According to HSE06 on r2SCAN geometries, an O atom (bonded to 1 Ga and 3 Zn; 3.39 Å from the defect) at an O vacancy holding two H (charge +2; as one H on metal and a hydroxyl; the missing O was bonded to 4 Zn; nearest metals Zn at 1.9 Å, Zn at 1.9 Å, Zn at 2.3 Å, Zn at 2.9 Å and Zn at 3.1 Å) in amorphous Ga-Zn oxide (Ga:Zn = 1:5) (remark: such values missed their lab check; a learned potential made the glass) has a ¹⁷O NMR quadrupolar coupling parameter C_Q of -2.59 MHz.

At the r2SCAN level, an O atom (bonded to 2 In and 1 Ga; 3.19 Å from the defect) at interstitial H (charge -1; as a hydroxyl; nearest metals Ga at 2.6 Å, Ga at 2.6 Å, Ga at 2.7 Å, Ga at 2.8 Å and Ga at 3.0 Å) in amorphous indium-gallium oxide (1:5 In:Ga) (remark: such values missed their lab check; a learned potential made the glass; metals trap two of the electrons, and in HSE06 such forms are almost never as stable as charge +1; includes a lasting rearrangement of the glass) shows a ¹⁷O NMR quadrupolar coupling parameter C_Q of 5.69 MHz and a ηQ of 0.26.

According to LAK on r2SCAN geometries, an O atom (bonded to 3 Ga; 3.20 Å from the defect) at an O vacancy (charge +2; the missing O was bonded to 1 In, 1 Ga and 1 Zn; nearest metals Zn at 2.2 Å, In at 2.4 Å, Ga at 2.7 Å, Ga at 3.2 Å and Ga at 3.8 Å) in a-InGaZnO (In:Ga:Zn = 1:4:1) (remark: such values missed their lab check; a learned potential made the glass) has a ¹⁷O NMR quadrupolar coupling parameter C_Q of 5.74 MHz.

At the LAK on r2SCAN geometries level, an O atom (bonded to 3 Ga; to 2 Ga and 1 Zn without the defect; 3.23 Å from the defect) at interstitial H (charge -1; as a hydroxyl; nearest metals Ga at 2.4 Å, Ga at 2.5 Å, Ga at 2.5 Å, Ga at 2.6 Å and Zn at 2.6 Å) in amorphous gallium-zinc oxide (5:1 Ga:Zn) (remark: such values missed their lab check; a learned potential made the glass; metals trap two of the electrons; includes a lasting rearrangement of the glass) shows a ¹⁷O NMR quadrupolar coupling parameter C_Q of 5.43 MHz.

According to r2SCAN, an O atom (bonded to 4 In at 2.07 to 2.28 Å) in a-InGaZnO (In:Ga:Zn = 3:1:1) (quenched sample no. 8, free of defects) (remark: such values missed their lab check; a learned potential made the glass) has a ¹⁷O NMR quadrupolar coupling parameter C_Q of -2.86 MHz and a ηQ of 0.53.

According to r2SCAN, an O atom (bonded to 2 In, 1 Ga and 1 Zn; 2.88 Å from the defect) at an O vacancy with one H 2.3 Å away (charge -1; as H on metal; the missing O was bonded to 2 In and 2 Ga; the metals nearest to the vacant site are In at 1.8 Å, Ga at 2.2 Å, In at 2.4 Å, Ga at 2.4 Å and In at 2.8 Å) in amorphous In-Ga-Zn oxide (In:Ga:Zn = 3:2:1) (remark: such values missed their lab check; a learned potential made the glass; metals trap two of the electrons, and in HSE06 such forms are almost never as stable as charge +1) has a ¹⁷O NMR quadrupolar coupling parameter C_Q of 2.62 MHz and a ηQ of 0.59.

According to r2SCAN, an O atom (bonded to 2 In and 2 Zn; 3.28 Å from the defect) at interstitial H (charge +1; as a hydroxyl; nearest metals Zn at 2.4 Å, Zn at 2.4 Å, Zn at 2.5 Å, Zn at 2.6 Å and In at 2.6 Å) in amorphous In-Zn oxide (In:Zn = 1:2) (remark: such values missed their lab check; a learned potential made the glass; the sign means little, as η is near 1) has a ¹⁷O NMR quadrupolar coupling parameter C_Q of -1.56 MHz and a ηQ of 0.93.

According to HSE06 on r2SCAN geometries, an O atom (bonded to 2 In and 1 Ga; 2.14 Å from the defect) at interstitial H (charge +1; as a hydroxyl; nearest metals Ga at 2.5 Å, In at 2.6 Å, Ga at 2.6 Å, Ga at 2.7 Å and In at 2.8 Å) in amorphous indium-gallium oxide (1:1 In:Ga) (remark: such values missed their lab check; a learned potential made the glass; includes a lasting rearrangement of the glass) has a ¹⁷O NMR quadrupolar coupling parameter C_Q of 5.53 MHz.